crystal, system, method, remark, result
an extra Cl atom in amorphous MoN, "mean over cells, without zero-point energy", DFT-r2SCAN, not checked against measurements; leaves out a cell with no converged saddle; for H in metallic glasses such barriers are mostly above the measured ones; a learned potential made the glass, "permeation activation energy (per atom, referenced to gas-phase Cl₂) 3.25 eV"
an extra O atom in amorphous WN, "in one cell, at the highest saddle of the easiest endless path, with nearby atoms W 2.02, W 2.10, W 2.16, W 2.28 Å away, without zero-point energy", RPBE on rescaled r2SCAN geometries, not checked against measurements; one hop may have a higher saddle; an unconverged hop may be higher; for H in metallic glasses such barriers are mostly above the measured ones; a learned potential made the glass, "permeation activation energy (per atom, referenced to gas-phase triplet O₂) 0.30 eV; energy barrier to diffusion E_diff 2.03 eV"